At the HSE06 level, a neutral Pt vacancy (site 2 of 3) in Ca2Pt4CuGe3 [P-4m2] (30-atom cell) shows a density of states N(E) averaged over approximately E_F ± 0.4 eV of 0.352 states/eV per atom.